Calculated properties

| Crystal | Symmetry | Case | Method | Remark | Result |
|---|---|---|---|---|---|
| CrRbSe4Sn | P1, No. 1 | ordered P1 structure with 56% unlike-atom pairs | PBEsol+DMFT | - | largest screened d-shell local moment in the paramagnetic phase 3.252 μB; largest instantaneous d-shell magnetic moment 3.461 μB |
| BaSr2Cd3O6 | C2 | - | DFT (PBEsol) | doubtful | directionally averaged hole effective mass (harmonic mean) 3.827 m₀ |
| BaSrRhH5 | Imm2 | -2.4% uniaxial strain along [100] | DFT (PBEsol) | - | calculated smallest valence-to-conduction band gap at the same k-point 0.661 eV |
| PdNi3GeSi3 | R3 | +2% uniaxial strain along [11-20], other dimensions held | SevenNet-0 (machine-learned potential) | - | strain energy per atom 2.741 meV/atom; uniaxial tensile stress (negative in compression) 3.376 GPa |
| Au3Ni3Sn2 | Pm, No. 6 | +1.6% (001) biaxial strain, out-of-plane dimension fixed | PET-OMat-S (machine-learned potential) | - | strain energy per atom 6.537 meV/atom; avg. in-plane stress (+ = tension) 3.867 GPa |
| Bi4P2Se3 | P-3m1, No. 164 | - | TASK | - | calculated smallest valence-to-conduction band gap at the same k-point 1.049 eV |
| Hg2S7Zn5 | I-4m2, No. 119 | - | DFT-LDA | - | atomic volume 20.0 Å3/atom |
| AuS3SnY | Cmcm, No. 63 | - | DFT (PBEsol) | - | conduction-band effective mass 0.34 m₀ |
| Si4Sn | Imm2, No. 44 | - | DFT (PBEsol) | - | formation enthalpy 0.09 eV/atom |
| Cr2FeGaN | P4/mmm, No. 123 | - | rMS-RPBEl | - | density of electronic states g(E) within roughly 0.2 eV on either side of the Fermi level 0.620 states/eV per atom; spin polarization ratio near the Fermi energy -31.06 %; max. atomic spin moment m_s 1.911 μB |
| Ba2TlNbO6 | R-3 | - | HSE06 hybrid DFT | - | calculated band gap 3.70 eV |
| BGaInN4Sc | Pm, No. 6 | - | PET-OMat-S (machine-learned potential) | without LO-TO splitting | highest optical phonon frequency at Γ 1003 cm^-1 |
| AgCuSe4Y2 | Pm, No. 6 | ε_biax = -2.4% in the (001) plane | r2SCAN meta-GGA | - | directionally averaged hole effective mass (harmonic mean) 0.441 m₀; strain energy per atom 9.761 meV/atom; avg. in-plane stress (+ = tension) -2.645 GPa |
| CdGeLi2S3Se | Cm, No. 8 | - | BLYP | - | conduction-band effective mass 0.24 m₀ |
| Au2Co5FeN2 | I4/mmm, No. 139 | - | DFT-LDA | - | density of electronic states g(E) within roughly 0.2 eV on either side of the Fermi level 1.040 states/eV per atom; spin polarization ratio near the Fermi energy -65.89 %; max. atomic spin moment m_s 2.417 μB |
| InSiTe3 | C2/m, No. 12 | - | r2SCAN+D3(BJ) | - | calculated band gap 0.78 eV |
| Ga2SeTe | P-3m1, No. 164 | - | DFT-LDA | - | formation enthalpy -0.39 eV/atom |
| Fe4GaTi3 | P4/mmm, No. 123 | - | WC | doubtful | density of electronic states g(E) within roughly 0.2 eV on either side of the Fermi level 0.601 states/eV per atom |
| Be3S2Te2Zn | P3m1, No. 156 | - | evGW0@PBEsol | - | calculated band gap 1.93 eV |
| CeFe2Mg3 | P6/mmm, No. 191 | fixed CeFe2Al3 cell | DFT (PBEsol) | doubtful | density of electronic states g(E) within roughly 0.4 eV on either side of the Fermi level 1.809 states/eV per atom; max. atomic spin moment m_s 1.753 μB |
| AgTi2Zr2 | Cmmm, No. 65 | - | SOGGA | - | atomic volume 18.7 Å3/atom |
| TaCu | Cmme | on the lattice of TaAu | r2SCAN meta-GGA | - | bulk elastic modulus 47 GPa |
| Ag3Au4Pd | I4/mmm, No. 139 | +2.4% (001) biaxial strain, out-of-plane dimension fixed | PBEsol+DMFT | - | largest screened d-shell local moment in the paramagnetic phase 0.006 μB; largest instantaneous d-shell magnetic moment 0.590 μB; quasiparticle mass enhancement factor m*/m_b 1.006 |
| B3CFeMn3 | Pm, No. 6 | - | HSE06 hybrid DFT | doubtful: it relaxed to a cell whose proportions differ from the given one's by over 8% | magnetic moment per atom 1.49 μ_B/atom |